Computed values

crystal  symmetry  case  method  cell length a [angstrom]  unit cell dimension c [angstrom]  ⟨dNN⟩ (dopant site, 4-fold coordination) [angstrom]  relative change in volume per atom [%]
palladium(II) selenide  P42/m, No. 84  Sb-for-Pd substitution (Sb_Pd) (site 3 of 3), 1/16 substitution  DFT (PBE)  6.908  7.044  2.760  2.542